Compound & Method & Remark & Log10 of the desorption rate constant in s⁻¹ (200 °C) & Log10 of the desorption rate constant in s⁻¹ (300 °C) & Log10 of the desorption rate constant in s⁻¹ (400 °C) \\
\hline
BHF2* on Mo(110) & detailed balance with unit sticking on rev-vdW-DF2 & this method missed its lab check on binding energies & 4.7 & 6.8 & 8.2 \\